DFT results

We ran r2SCAN+U on triclinic V4CoNiO12 (P1) and found that its average volume per atom is 13 Å³ per atom.

When monoclinic Gd4B4O11F2 (C2/c) is calculated with r2SCAN, the average volume per atom is 10 Å³ per atom.

When tetragonal K2TeAt4 (I4/mmm) is calculated with r2SCAN+rVV10, the average volume per atom is 46 Å³ per atom.

When orthorhombic WHfSi (Pnma) is calculated with r2SCAN, the average volume per atom is 16 Å³ per atom.